First-principles data

LDA predicts that a (010) slab of TiPt$_{2}$ [No. 71] (slab thickness = 9.4 Å) (remark: doubtful: it includes the strain energy of another functional's geometry) has a surface energy of 3.2 J/m^2.
mBEEF predicts that the (100) surface of ZrPt7Ge2 [I4/mmm] (8.0 Å film) (remark: doubtful: it includes the strain energy of another functional's geometry) has a surface energy of 1.8 J/m^2.
PET-MAD-S 1.6 (machine-learned potential) predicts that the (010) surface of Pt5In2 [Cccm] (12.2 Å film) has a surface energy of 1.6 J/m^2.
r²SCAN+rVV10 predicts that the (10-10) surface of PdNiF6 [R-3] (7.1 Å film) (remark: doubtful: it includes the strain energy of another functional's geometry) has a surface energy of 1.3 J/m^2.
vdW-DF-cx predicts that a (110) slab of FeB-type titanium monosilicide [No. 62] (slab thickness = 7.9 Å) (remark: doubtful: it includes the strain energy of another functional's geometry) has a surface energy of 2.2 J/m^2.
HSE06 gives a (100) slab of FePdNi$_{4}$ [No. 12] (slab thickness = 15.1 Å) (remark: doubtful: it includes the strain energy of another functional's geometry) a surface energy of 1.8 J/m^2.
MACE-MPA-0 (machine-learned potential) predicts that a (110) slab of cadmium(II) sulfide (CdS) [No. 136] (slab thickness = 12.5 Å) has a surface energy of 0.9 J/m^2.
HSEsol gives a (010) slab of Ti$_{2}$WCo$_{3}$Ge$_{3}$ [No. 38] (slab thickness = 5.2 Å) (remark: doubtful: it includes the strain energy of another functional's geometry) a surface energy of 2.3 J/m^2.